CoMn₃ (0001) surface [No. 194], 3.9 Å film / HSE06 / electron work function: 5.07 eV
GaAu₂Mg (101̄0) surface [No. 194], 7.6 Å film / vdW-DF-cx / electron work function: 4.24 eV
Ga₂Sc₆N (111) surface [No. 225], 10.0 Å film / PBEsol (remark: doubtful: the smearing may have much effect on the result) / electron work function: 3.82 eV
Hf₆NO (101̄0) surface [No. 148], 8.0 Å film / r2SCAN / electron work function: 3.24 eV
SnIn₂Ag₂ (101) surface [No. 127], 7.6 Å film / r2SCAN+SOC / electron work function: 4.11 eV
In₂AuPd (101̄0) surface [No. 164], 7.3 Å film / r2SCAN / electron work function: 3.94 eV
Nb₄N₅ (110) surface [No. 87], 9.7 Å film / r2SCAN+SOC (remark: doubtful) / electron work function: 3.43 eV
Pt₄BaSi₄ (100) surface [No. 87], 16.9 Å film / BLYP / electron work function: 3.53 eV